Compound	Space group	System	Functional	Remark	DOS within ~0.2 eV of E$_F$ [states/eV per atom]
Si2CGe	R3m	(11-20) surface, 5.1 Å film	DFT (LDA)	-	0.320
Li2GaPTe	-	(110) film, about 10 Å thick (on the ordered crystal's own axes), with Na for the outermost Li	DFT-PBE	doubtful	0.152
6R-TaS$_2$	-	two-dimensional crystal, 4 layers	PBE+D3(BJ)	-	0.574
NbSSe	#186	-	DFT-r2SCAN	-	0.880